First-principles data

crystal; space group; theory; remark; mixing enthalpy with respect to C2/m Sc₆As₂S and C2/m La₆As₂S [meV/atom]
monoclinic La₃Sc₃As₂S; Cm; DFT (r2SCAN); doubtful: the cell and its end members may not have kept one structure; 25.50